Calculated properties

* a 6-atom Sn cluster on monolayer 1T-SnS2, unreacted with the surface: r2SCAN+rVV10 (remark: this method missed its lab check) E_upright/heaped − E_flat 0.07 eV
* Pt_3 on hydroxylated m-HfO2(-111) (2.3 terminal and 2.3 bridging OH groups per nm²), adsorbed without reacting with the surface: r2SCAN+rVV10 (remark: this method missed its lab check) E_upright/heaped − E_flat -0.16 eV
* a 4-atom Mg cluster on Rh(111), unreacted with the surface: RPBE (remark: the same calculation in r2SCAN+rVV10 missed its lab check) E_upright/heaped − E_flat 1.51 eV
* Ni cluster with 3 atoms on θ-TaN(0001), the next N sites being fully occupied by NH, adsorbed without reacting with the surface: DFT (PBEsol) (remark: the same calculation in r2SCAN+rVV10 missed its lab check; rests on an intact structure that is metastable against reacting with the surface; an idealized termination) E_upright/heaped − E_flat 1.57 eV
* a 6-atom In cluster on bare Ge(100), with buckled dimers (p(2×2)), unreacted with the surface: rev-vdW-DF2 (remark: the same calculation in r2SCAN+rVV10 missed its lab check; the flat form isn't level) E_upright/heaped − E_flat 0.67 eV
* supported Pd_4 cluster on a single layer of MoTe2, adsorbed without reacting with the surface: HSE06+D3(BJ)//r2SCAN+rVV10 (remark: the same calculation in r2SCAN+rVV10 missed its lab check; rests on an intact structure that is metastable against reacting with the surface) E_upright/heaped − E_flat 0.28 eV
* cluster of 3 Re atoms on freestanding single-layer MoS2 with one S vacancy per 16 top-layer S sites, adsorbed without reacting with the surface: rev-vdW-DF2 (remark: the same calculation in r2SCAN+rVV10 missed its lab check; rests on an intact structure that is metastable against reacting with the surface; the flat form isn't level) E_upright/heaped − E_flat 0.09 eV
* a 3-atom Ag cluster on bare rutile TiO2(110), unreacted with the surface: DFT (PBEsol) (remark: the same calculation in r2SCAN+rVV10 missed its lab check; depends on the slab's thickness) E_upright/heaped − E_flat -0.23 eV
* a 5-atom Mg cluster on monolayer 1T-HfS2, unreacted with the surface: rev-vdW-DF2 (remark: the same calculation in r2SCAN+rVV10 missed its lab check; the flat form isn't level) E_upright/heaped − E_flat -0.27 eV
* 4-atom In cluster on the bare TiC(100) surface, adsorbed without reacting with the surface: DFT (PBEsol) (remark: the same calculation in r2SCAN+rVV10 missed its lab check) E_upright/heaped − E_flat 0.78 eV
* a 4-atom Ru cluster on Si(111), with one CH3 on each top Si atom, unreacted with the surface: rev-vdW-DF2 (remark: the same calculation in r2SCAN+rVV10 missed its lab check; may include a change of the surface itself; an atom lies within the surface; the lowest form lies wholly beneath the top layer; the two forms lie at unlike depths, so it's no preference of shape; the flat form isn't level) E_upright/heaped − E_flat 11.05 eV
* a 4-atom In cluster on bare wurtzite ZnO(10-10), unreacted with the surface: DFT (PBEsol) (remark: the same calculation in r2SCAN+rVV10 missed its lab check) E_upright/heaped − E_flat 0.80 eV
* adsorbed Sn3 cluster on fully H-capped 4H-SiC(0001) (one Si–H bond per top-layer Si), adsorbed without reacting with the surface: DFT (PBEsol) (remark: the same calculation in r2SCAN+rVV10 missed its lab check) E_upright/heaped − E_flat -0.04 eV
* 5-atom Bi cluster on the bare ZrN(100) surface, adsorbed without reacting with the surface: RPBE (remark: the same calculation in r2SCAN+rVV10 missed its lab check; the program warned about an electronic state; the flat form isn't level) E_upright/heaped − E_flat 0.23 eV
* Sn_4 on the Ru(0001) surface with θ_H = 1 ML in fcc hollows, adsorbed without reacting with the surface: DFT (PBEsol) (remark: the same calculation in r2SCAN+rVV10 missed its lab check; the heaped form may be barely stable, or a saddle) E_upright/heaped − E_flat 1.96 eV
* a 3-atom Zn cluster on monolayer 1T-PtSe2, unreacted with the surface: r2SCAN+rVV10 (remark: this method missed its lab check) E_upright/heaped − E_flat 0.00 eV
* SiO2(101)-supported Al_3 (α-cristobalite phase, 2.4 –OSiMe3 and 2.4 –OH per nm² of surface), adsorbed without reacting with the surface: DFT (PBEsol) (remark: the same calculation in r2SCAN+rVV10 missed its lab check; may include a change of the surface itself; an atom lies within the surface; rests on an intact structure that is metastable against reacting with the surface; the flat form isn't level) E_upright/heaped − E_flat -0.18 eV
* Zn_4 on one layer of hexagonal BN (h-BN), adsorbed without reacting with the surface: r2SCAN+rVV10 (remark: this method missed its lab check) E_upright/heaped − E_flat -0.55 eV
* 6-atom Fe cluster on the bare MgO(100) surface, adsorbed without reacting with the surface: HSE06+D3(BJ)//r2SCAN+rVV10 (remark: the same calculation in r2SCAN+rVV10 missed its lab check; the flat form isn't level) E_upright/heaped − E_flat -0.66 eV
* Zn_6 on O-terminated TiN(111), O filling every site of the next N layer, adsorbed without reacting with the surface: DFT (PBEsol) (remark: the same calculation in r2SCAN+rVV10 missed its lab check; a larger cell may hold a lower, longer shape; an idealized termination) E_upright/heaped − E_flat -0.09 eV
* 5-atom Nb nanocluster on bare Si-Co-Si-terminated CoSi2(111), adsorbed without reacting with the surface: RPBE (remark: the same calculation in r2SCAN+rVV10 missed its lab check; a larger cell may hold a lower, longer shape; rests on an intact structure that is metastable against reacting with the surface; the flat form isn't level) E_upright/heaped − E_flat -0.18 eV
* W_5/m-WO3(001) (clean surface), adsorbed without reacting with the surface: rev-vdW-DF2 (remark: the same calculation in r2SCAN+rVV10 missed its lab check; an atom lies within the surface; may include a change of the surface itself; the flat form isn't level) E_upright/heaped − E_flat -1.93 eV
* 4-atom Zn cluster on the bare GaAs(110) surface, adsorbed without reacting with the surface: DFT (PBEsol) (remark: the same calculation in r2SCAN+rVV10 missed its lab check; may include a change of the surface itself; the flat form isn't level) E_upright/heaped − E_flat 0.24 eV
* a 5-atom Nb cluster on graphene, unreacted with the surface: DFT (PBEsol) (remark: the same calculation in r2SCAN+rVV10 missed its lab check) E_upright/heaped − E_flat -1.57 eV